{"compound": "isolated Sr atom on substrate-free 1H-MoSe2 single layer with two side-by-side through-thickness Se divacancies", "method": "r2SCAN+rVV10", "remark": "this method missed its lab check", "E_ads at the most favorable site, referenced to the isolated atom, positive for binding [eV]": 4.37, "relative energy of the permeation transition state (reference: isolated atom) [eV]": -3.43, "ΔE at the most stable site vs. bulk Sr [eV]": -2.39, "ΔE_TS for passing through the sheet (ref. bulk Sr) [eV]": -1.45, "ΔE at the most stable site, relative to an adatom on the defect-free sheet [eV]": -2.91, "energy difference between the penetration transition state and an adatom on the pristine sheet, positive if the transition state is higher [eV]": -1.97}
{"compound": "one Cs atom on suspended single-layer 1H-MoSe2 with a vacancy cluster of one Mo plus three nearest-neighbour Se atoms, cut from the top face", "method": "RPBE on r2SCAN+rVV10 geometries", "remark": "the same calculation in r2SCAN+rVV10 missed its lab check", "E_ads at the most favorable site, referenced to the isolated atom, positive for binding [eV]": 2.20, "relative energy of the permeation transition state (reference: isolated atom) [eV]": 2.03, "ΔE at the most stable site, relative to an adatom on the defect-free sheet [eV]": -1.19, "energy difference between the penetration transition state and an adatom on the pristine sheet, positive if the transition state is higher [eV]": 3.03}
{"compound": "one Mn atom on free-standing pristine monolayer 1H-WSe2, at 6% biaxial tension", "method": "r2SCAN+rVV10", "remark": "this method missed its lab check", "E_ads at the most favorable site, referenced to the isolated atom, positive for binding [eV]": 2.04, "relative energy of the permeation transition state (reference: isolated atom) [eV]": -0.76, "ΔE at the most stable site vs. bulk Mn [eV]": 1.42, "ΔE_TS for passing through the sheet (ref. bulk Mn) [eV]": 2.69}
{"compound": "1H-WS2 monolayer, free-standing, with two side-by-side S vacancies in the upper S plane and one Re atom", "method": "HSE06+rVV10 on r2SCAN+rVV10 geometries", "remark": "the same calculation in r2SCAN+rVV10 missed its lab check", "E_ads at the most favorable site, referenced to the isolated atom, positive for binding [eV]": 4.72, "relative energy of the permeation transition state (reference: isolated atom) [eV]": -0.99, "ΔE at the most stable site, relative to an adatom on the defect-free sheet [eV]": -3.89, "energy difference between the penetration transition state and an adatom on the pristine sheet, positive if the transition state is higher [eV]": -0.15}